Calculated properties

Within optB88-vdW on rev-vdW-DF2 geometries, an ordered monolayer of C6H6O (R-OH → RO* + ½ H2, R = phenyl) on bare Pt(111) surface (surface density 4.28 molecules per nm², 2 in each cell) (remark: not checked against measurements) is found to have a SAM formation energy per molecule vs the unfunctionalized surface and gas-phase precursor (negative if exothermic) of -0.25 eV. Within optB88-vdW on rev-vdW-DF2 geometries, an ordered monolayer of the thiol C4H10S (R-SH → RS* + ½ H2, R = butyl) on bare Re(0001) (4.36 molecules per nm², 2 per cell) (remark: not checked against measurements) is found to have a SAM formation energy per molecule vs the unfunctionalized surface and gas-phase precursor (negative if exothermic) of -2.31 eV. Within BEEF-vdW on rev-vdW-DF2 geometries, an ordered monolayer of the alcohol C4H10O (R-OH → RO* + H*, R = butyl, H* on a surface anion) on bare β-Ga2O3(010) (1.46 molecules per nm², 1 per cell) (remark: not checked against measurements; the uncoated surface has a lower, rebuilt form; includes a rearrangement of the surface) is found to have a SAM formation energy per molecule vs the unfunctionalized surface and gas-phase precursor (negative if exothermic) of -2.58 eV. Within rev-vdW-DF2, an ordered monolayer of the carboxylic acid C13H26O2 (R-COOH → RCOO* + H*, R = dodecyl, H* on a surface anion) on pristine (110) surface of rutile SnO2 (surface density 2.33 molecules per nm², 1 in each cell) (remark: not checked against measurements; sensitive to the slab's thickness) is found to have a SAM formation energy per molecule vs the unfunctionalized surface and gas-phase precursor (negative if exothermic) of -3.38 eV and a SAM formation energy per area vs the unfunctionalized surface and gas-phase precursor (favorable when negative) of -7.9 eV/nm². An ordered monolayer of C6H6O (R-OH → RO* + H*, R = phenyl, H* on a surface anion) on pristine (110) surface of rutile TiO2 (surface density 3.49 molecules per nm², 2 in each cell) was studied in optB88-vdW on rev-vdW-DF2 geometries (remark: not checked against measurements; sensitive to the slab's thickness), where its SAM formation energy per molecule vs the unfunctionalized surface and gas-phase precursor (negative if exothermic) equals -1.63 eV. An ordered monolayer of the alcohol C18H38O (R-OH → RO* + H*, R = octadecyl, H* on a surface anion) on bare tetragonal SrTiO3(001), SrO-ended (surface density 4.95 molecules per nm², 3 in each cell) was studied in rev-vdW-DF2 (remark: not checked against measurements), where its SAM formation energy per molecule vs the unfunctionalized surface and gas-phase precursor (negative if exothermic) equals -2.68 eV and its SAM formation energy per area vs the unfunctionalized surface and gas-phase precursor (favorable when negative) equals -13.3 eV/nm².